Computed values

Within DFT (r2SCAN), the 193Ir Mössbauer spectrum of Pd2IrMg3 in Cmmm, No. 65 is found to have a δIS (Ir, rel. to Ir metal) of -0.39 mm/s.

The 193Ir Mössbauer spectrum of IrRhMnW in Pmmm, No. 47 was studied in DFT (r2SCAN), where its δIS (Ir, rel. to Ir metal) equals 1.07 mm/s.

Within DFT (r2SCAN), the 193Ir Mössbauer spectrum of IrNiSbO6 in P4_2nm, No. 102 is found to have a δIS (Ir, rel. to Ir metal) of -0.22 mm/s.

Within DFT (r2SCAN), the 193Ir Mössbauer spectrum of IrLaSb in Pnma, No. 62 is found to have a δIS (Ir, rel. to Ir metal) of -0.14 mm/s.

Within DFT (r2SCAN), the 193Ir Mössbauer spectrum of Ir2Ni5Co in Pbam, No. 55 is found to have a δIS (Ir, rel. to Ir metal) of 0.69 mm/s.

Within DFT (r2SCAN), the 193Ir Mössbauer spectrum of Sr3Ir4Si4 in I-43m is found to have a δIS (Ir, rel. to Ir metal) of 0.32 mm/s.

The 193Ir Mössbauer spectrum of Sr2Ir2InSi in P4mm was studied in DFT (r2SCAN), where its δIS (Ir, rel. to Ir metal) equals -0.28 mm/s.

The 193Ir Mössbauer spectrum of Ga4Au3IrSr2 in P-4m2, No. 115 was studied in DFT (r2SCAN), where its δIS (Ir, rel. to Ir metal) equals -0.22 mm/s.

The 193Ir Mössbauer spectrum of Ga4Ir2CoSc in R-3m, No. 166 was studied in DFT (r2SCAN), where its δIS (Ir, rel. to Ir metal) equals -0.04 mm/s.

The 193Ir Mössbauer spectrum of Ga2Cu2IrNiTi2 in P-4m2, No. 115 was studied in DFT (r2SCAN), where its δIS (Ir, rel. to Ir metal) equals 1.04 mm/s.

Within DFT (r2SCAN), the 193Ir Mössbauer spectrum of Ir2Ce3B2N3 in I4/mmm, No. 139 is found to have a δIS (Ir, rel. to Ir metal) of 0.82 mm/s.

The 193Ir Mössbauer spectrum of IrCa3N3 in Cmcm, No. 63 was studied in DFT (r2SCAN), where its δIS (Ir, rel. to Ir metal) equals 1.63 mm/s.

The 193Ir Mössbauer spectrum of Zn2Ir2V in Cmmm, No. 65 was studied in DFT (r2SCAN), where its δIS (Ir, rel. to Ir metal) equals 0.59 mm/s.

The 193Ir Mössbauer spectrum of NbRhIrCu in F-43m was studied in DFT (r2SCAN), where its δIS (Ir, rel. to Ir metal) equals 0.58 mm/s and its Ir quadrupole splitting equals 0.00 mm/s.

The 193Ir Mössbauer spectrum of PtPdIrRh in R3m, No. 160 was studied in DFT (r2SCAN), where its δIS (Ir, rel. to Ir metal) equals 0.30 mm/s.

Within DFT (r2SCAN), the 193Ir Mössbauer spectrum of ZnIrNi3 in P2_1/c, No. 14 is found to have a δIS (Ir, rel. to Ir metal) of 0.77 mm/s.